Computed values

[r2SCAN+rVV10] USnTe4 (Cmc2_1): average Bader volume per U atom = 22.0 Å³, average Bader volume per Sn atom = 26.6 Å³, average Bader volume per Te atom = 36.9 Å³
[r2SCAN meta-GGA] Na3Cd3OsO8 (R-3m): magnitude of the Os spin magnetic moment with spin-orbit coupling = 0.44 Bohr magnetons, total spin moment (SOC included) = 0.93 μB per formula unit
[r2SCAN meta-GGA] Li2Ag3PuO6 (C2/m): ΔEf = -1.56 eV/atom
[r2SCAN+rVV10] C6H6N6O3 (P2_1/m): nitrogen 2p occupation number per atom = 3.0, occupied N 2p band centre relative to the VBM = -3.96 eV
[r2SCAN+rVV10] Cs5PdAs2 (P6_3/mmc): worst-axis ρ0λ = 177 ×10⁻¹⁶ Ω m², transport spin polarization Pt = -99 %
[r2SCAN shifted to the HSE06 gap + spin-orbit coupling] YBiCl6 (C2): refractive index in the long-wavelength limit = 1.93, high-frequency dielectric constant = 3.73, refractive index at 589 nm = 2.01, long-wavelength birefringence = 0.069, birefringence at 589 nm = 0.079, Abbe's number = 16
[r2SCAN meta-GGA] NdCoGe (P4/nmm): elastic modulus c11 = 158 GPa, elastic modulus c12 = 23.7 GPa, elastic modulus c13 = 49.9 GPa, elastic modulus c33 = 122 GPa, elastic modulus c44 = 32.1 GPa, elastic modulus c66 = 67.7 GPa
[r2SCAN meta-GGA] Nb2P4O15 (P2_1): elastic modulus c46 = 6.7 GPa
[r2SCAN meta-GGA] Sc11Ag4Al9 (Cmmm): unscreened intraband plasma energy = 2.49 eV, lowest bare plasma energy over all polarisations = 1.82 eV, lowest plasmon energy = 13.68 eV, plasmonic FOM (−Re ε/Im ε) at 633 nm = 0.05, opaque-surface solar absorptance α_sol = 42 %, daylight transmission at 10 nm thickness = 20 %
[r2SCAN+rVV10] WMoTeSe3 (P-6m2): tellurium 5p occupation number per atom = 4.0, occupied Te 5p band centre relative to the VBM = -3.27 eV, selenium 4p occupation number per atom = 4.2, occupied Se 4p band centre relative to the VBM = -3.94 eV
[r2SCAN meta-GGA] benitoite-type BaSi4O9: average Bader volume per Ba atom = 25.0 Å³, average Bader volume per Si atom = 2.7 Å³, average Bader volume per O atom = 14.9 Å³
[r2SCAN meta-GGA] TaCoRu2 (P4/mmm): magnitude of e²qQ/h at the Co site = 31.9 MHz, highest pure quadrupole resonance frequency of cobalt = 6.83 MHz, EFG Vzz (Ru) = 2.67 ×10²¹ V/m², Ru-site field-gradient asymmetry parameter = 0.01, magnitude of e²qQ/h at the Ru site = 29.7 MHz, highest pure quadrupole resonance frequency of ruthenium = 8.90 MHz
[HSE06 hybrid DFT] Cs2VBr4Cl2 (Fmmm): calculated E_gap = 1.59 eV
[r2SCAN+rVV10] NaPmBr4 (P2/m): hole density-of-states effective mass = 1.8 m0, valence-band effective DOS at 300 K = 5.9e+19 cm^-3, energy offset between the first and second valence bands = 0.12 eV
[r2SCAN meta-GGA] YbNi4As2 (P4_2/mnm): elastic modulus c11 = 205 GPa, elastic modulus c12 = 110 GPa, elastic modulus c13 = 123 GPa, elastic modulus c33 = 253 GPa, elastic modulus c44 = 80.7 GPa, elastic modulus c66 = 80.3 GPa
[r2SCAN meta-GGA] ScHfPt4Ga2 (P-6m2): CIELAB lightness L* = 70, a* coordinate in CIELAB color space = 7, b* (CIELAB color) = 1, CIELAB chroma C* = 7
[r2SCAN+U] Na2FeU2(C2O4)6·4H2O (P-1): magnitude of the Fe spin magnetic moment with spin-orbit coupling = 3.54 Bohr magnetons, magnitude of the U spin magnetic moment with spin-orbit coupling = 1.65 Bohr magnetons, total spin moment (SOC included) = 7.81 μB per formula unit
[r2SCAN meta-GGA] YCo3ZnB (P6/mmm): atomic volume = 12.7 Å^3/atom
[r2SCAN meta-GGA] Rb2BaPt2(CN)8 (P4/mmm): n-type DOS effective mass = 0.64 m0, effective density of states in the conduction band at 300 K = 1.3e+19 cm^-3, energy offset of the second conduction band from the first = 2.54 eV, valence-band hole effective mass = 0.78 m0, hole density-of-states effective mass = 5.3 m0, valence-band effective DOS at 300 K = 3e+20 cm^-3
[r2SCAN meta-GGA] Mg2NiRh (P4/mmm): elastic modulus c11 = 204 GPa, elastic modulus c12 = 50.8 GPa, elastic modulus c13 = 88.1 GPa, elastic modulus c33 = 167 GPa, elastic modulus c44 = 82.6 GPa, elastic modulus c66 = 45.7 GPa
[r2SCAN+rVV10] C20H20CoN6O10 (P-1): average Bader volume per Co atom = 9.3 Å³, average Bader volume per C atom = 9.9 Å³, average Bader volume per O atom = 16.0 Å³, average Bader volume per N atom = 11.6 Å³, average Bader volume per H atom = 4.5 Å³
[r2SCAN+rVV10] C5H11N13O7 (P-1): average Bader volume per C atom = 5.3 Å³, average Bader volume per H atom = 2.3 Å³, average Bader volume per O atom = 15.4 Å³, average Bader volume per N atom = 12.0 Å³
[r2SCAN+rVV10] Ac2RhCl (R-3m): average Bader volume per Ac atom = 29.3 Å³, average Bader volume per Rh atom = 33.3 Å³, average Bader volume per Cl atom = 33.2 Å³
[r2SCAN meta-GGA] Cs2BaNpF8 (I-4m2): magnitude of the Np spin magnetic moment with spin-orbit coupling = 2.54 Bohr magnetons, total spin moment (SOC included) = 2.88 μB per formula unit
[r2SCAN meta-GGA] Ca3Ga9Ge2 (Immm): imaginary part of the interband dielectric function at 0.5 eV = 139, imaginary part of the interband dielectric function at 0.75 eV = 79, imaginary part of the interband dielectric function at 1 eV = 47, imaginary part of the interband dielectric function at 1.25 eV = 33, imaginary part of the interband dielectric function at 1.5 eV = 29, imaginary part of the interband dielectric function at 2 eV = 24
[r2SCAN meta-GGA] Nb3Rh2Au (P4/mmm): elastic modulus c11 = 356 GPa, elastic modulus c12 = 128 GPa, elastic modulus c13 = 166 GPa, elastic modulus c33 = 332 GPa, elastic modulus c44 = 110 GPa, elastic modulus c66 = 25.7 GPa
[HSE06 hybrid DFT] Rb2TiO3 (Cmcm): calculated E_gap = 5.23 eV
[HSE06 hybrid DFT] K2LiAlBi2 (Ibam): calculated Eg (direct) = 1.24 eV, calculated Eg (with SOC) = 0.63 eV, calculated direct band gap with SOC = 0.63 eV
[r2SCAN+U shifted to the HSE06 gap] MgMnGeO4 (Pnma): refractive index for 589 nm light polarised parallel to the a-axis = 1.79, refractive index nb at 589 nm = 1.80, RI at 589 nm (along c) = 1.84
[r2SCAN meta-GGA] Gd2YPt2CuIn3 (Amm2): EFG Vzz (Gd) = 10.0 ×10²¹ V/m², Gd-site field-gradient asymmetry parameter = 0.30, magnitude of e²qQ/h at the Gd site = 307 MHz, highest pure quadrupole resonance frequency of gadolinium = 156 MHz, EFG Vzz (Y) = 5.08 ×10²¹ V/m², Y-site field-gradient asymmetry parameter = 0.15
[r2SCAN meta-GGA] La2Pt4Ga3 (Cmce): average partial charge on lanthanum by Bader partitioning = 1.59 e, average partial charge on platinum by Bader partitioning = -1.14 e, average partial charge on gallium by Bader partitioning = 0.46 e
[r2SCAN meta-GGA] Ag3Al5 (C2/m): width of the photon-energy range with hyperbolic dispersion = 0.00 eV, average interband ε₂ between 800 and 2500 nm = 71